DFT results

An H atom (neighbours Ga at 1.57 Å (which has 3 O); nearest O at 2.75 and 2.95 Å) at an O vacancy holding two H (charge +2; as one H on metal and a hydroxyl; the missing O was bonded to 1 Ga and 2 Zn; nearest metals Ga at 1.8 Å, Zn at 2.5 Å, Zn at 2.8 Å, In at 3.1 Å and Ga at 3.7 Å) in a-InGaZnO<sub>4</sub> (low density, 4.75 g/cc) was studied in HSE06 on r2SCAN geometries (remark: such values missed their lab check, which had only other elements; a learned potential made the glass), where its quadrupole coupling C_Q of ²H equals 0.073 MHz and its field-gradient asymmetry η equals 0.02.